Simulation summary

the gas-phase dissociation In(EtCp)Me⁻ (rearranged) → In(EtCp) + CH3⁻ was studied in ωB97M-V//ωB97X-D3(BJ) (remark: not checked against measurements), where its dissociation energy at 0 K equals 2.00 eV.

SiClBr2⁻ formation by gas-phase elimination of atomic H from SiHClBr2⁻ was studied in ωB97M-V//ωB97X-D3(BJ) (remark: not checked against measurements), where its dissociation energy at 0 K equals 1.48 eV.